## 4H-carborundum, point defect H<sub>i</sub>, 4H host, defect charge -1
PBEsol (partly with r2SCAN force constants) + T-matrix results
remark: not checked against measurements; the defect's scattering is probably a little low; a weak resonance can come from the cell's size
resonant phonon-scattering frequency: 6.8 THz

## AlAs (aluminium arsenide), vacancy on As's site, net charge +1 e
r2SCAN + T-matrix results
remark: not checked against measurements; the defect's scattering is probably a little low; a weak resonance can come from the cell's size; a lower structure may have been missed; this charge state may not be the stable one; rough, as an atom is too loosely held to be harmonic
resonant phonon-scattering frequency: 1.4 THz

## diamond (carbon), point defect Cl<sub>C</sub>, q = +2, 1 unpaired spin
r2SCAN + T-matrix results
remark: not checked against measurements; leaves out scattering by the defect's spin or reorientation
resonant phonon-scattering frequency: 7.7 THz

## AlSb (aluminium antimonide), point defect P<sub>Sb</sub>, charge state q = 0
HSE06 (partly with r2SCAN force constants) + T-matrix results
remark: not checked against measurements
resonant phonon-scattering frequency: 3.2 THz

## zinc blende boron monophosphide, point defect Al<sub>B</sub>, charge state q = 0
HSE06 (partly with r2SCAN force constants) + T-matrix results
remark: not checked against measurements
resonant phonon-scattering frequency: 6.0 THz

## zinc-blende InAs (space group F-43m), O on As's site, charge +1
r2SCAN + T-matrix results
remark: not checked against measurements; the defect's scattering is probably a little low; a weak resonance can come from the cell's size; the host's gap nearly or wholly closes in this functional; rough, as an atom is too loosely held to be harmonic
resonant phonon-scattering frequency: 0.64 THz

## zinc blende Ge<sub>0.5</sub>Si<sub>0.5</sub>, point defect Br<sub>Ge</sub>, ordered host, defect in charge state +1
PBEsol (partly with r2SCAN force constants) + T-matrix results
remark: not checked against measurements; rough, as its electronic state depends on the k-points; the real, disordered material conducts heat much less well
resonant phonon-scattering frequency: 1.7 THz

## GaAs (gallium monoarsenide), point defect Ag<sub>Ga</sub>, net charge -2 e
PBEsol (partly with r2SCAN force constants) + T-matrix results
remark: not checked against measurements; the defect's scattering is probably a little low; a weak resonance can come from the cell's size
resonant phonon-scattering frequency: 1.4 THz

## c-boron nitride, point defect Ni<sub>i</sub>, defect charge +2, spin magnetic moment 2 μ<sub>B</sub>
PBEsol (partly with r2SCAN force constants) + T-matrix results
remark: not checked against measurements; the defect's scattering is probably a little low; a weak resonance can come from the cell's size; leaves out scattering by the defect's spin or reorientation; rough, as a distortion around the defect is nearly unstable
resonant phonon-scattering frequency: 5.0 THz

## zinc blende aluminum monophosphide (space group F-43m), point defect Sb<sub>Al</sub>, charge state q = 0
HSE06 (partly with r2SCAN force constants) + T-matrix results
remark: not checked against measurements; from a small supercell, whose images affect the defect strongly; rough, as an atom is too loosely held to be harmonic; the force constants are rough
resonant phonon-scattering frequency: 1.3 THz

## Si (elemental silicon), point defect Br<sub>Si</sub>, net charge +1 e
HSE06 (partly with r2SCAN force constants) + T-matrix results
remark: not checked against measurements; rough, as its electronic state depends on the k-points
resonant phonon-scattering frequency: 2.0 THz

## cubic boron monoarsenide (space group F-43m), point defect Fe<sub>B</sub>, net charge +1 e
PBEsol (partly with r2SCAN force constants) + T-matrix results
remark: not checked against measurements; from a small supercell, whose images affect the defect strongly
resonant phonon-scattering frequency: 3.4 THz